First-principles data

Crystal & Case & Functional & Remark & Solute segregation energy, referenced to a substitutional site in bulk Ru (negative values favour segregation) [eV] \\
\hline
Sc at the (10-11)[1-210] symmetric tilt grain boundary of hcp Ru & substitutional at the most open Ru site, one solute per 0.66 nm² & DFT-r2SCAN & this method missed its lab check & -0.47 \\